DFT results

Pb2Si5Ge3O18 in Pm was studied in MACE-MPA-0 (machine-learned potential) (remark: doubtful: the cell and its end members may not have kept one structure), where its energy of mixing from PbSi4O9 and PbGe4O9 in the P-6c2 structure equals 20.08 meV/atom.